{"formula": "ordered Ge0.875Sn0.125", "sg": "No. 31", "case": "point defect V_Ge^{0} (site 6 of 7), supercell size: 32 atoms, chemical potential limit: Ge-rich", "xc": "DFT (r2SCAN)", "E_f [eV]": 2.3}
{"formula": "Hf3Ta2C5", "sg": "Immm", "case": "B substituting for C (next to 2 Hf and 4 Ta), 20% B", "xc": "DFT (r2SCAN)", "electronic density of states near the Fermi level (within about 0.4 eV) [states/eV per atom]": 0.200}
{"formula": "HgTi3", "sg": "Pm-3m", "xc": "DFT-PBEsol", "electronic density of states near the Fermi level (within about 0.4 eV) [states/eV per atom]": 1.295}
{"formula": "quartz (SiO2)", "sg": "No. 154", "case": "(0001) face, 5.5 Å slab", "xc": "PBE0@PBE", "valence band maximum below the vacuum level [eV]": 10.0, "experiment": "SiO2 (amorphous): ionisation energy 9.4 eV"}